Computed values

[r²SCAN ΔSCF on r²SCAN+rVV10 geometries] hydroxylated wurtzite ZnO(0001), with 5.6 bridging OH per nm², surface Zn atom (bonded to 3 O, and to Cl of the adsorbate; 1.1 Å below the adsorbate-free surface's top heavy atom; one of 2 alike) beside the adsorbed product of the step O-H* + ZrCl4 → O-ZrCl3* + HCl, coverage 0.92 per nm² (remark: its lab check passed, but had no case like this; the slab has an unscreened polarization field; the slab's own field lowers the top's lines by roughly 0.2 eV against the substrate's; the product may have lower forms): Zn 2p3/2 binding energy shift relative to the substrate peak = 0.48 eV, Zn 2p3/2 CLS in the initial-state approximation, relative to the substrate peak = 0.25 eV
[PBEsol ΔSCF on r²SCAN+rVV10 geometries] InGaZnO4 (amorphous, bare surface), surface Zn atom (bonded to 3 O, and to Cl of the adsorbate; 1.7 Å below the adsorbate-free surface's top heavy atom) beside intact adsorbed ZrCl4, adsorbate coverage of 0.86 per nm² (remark: its lab check passed, but had no case like this; one small patch, and a learned potential made the glass): Zn 2p3/2 binding energy shift relative to the substrate peak = 0.53 eV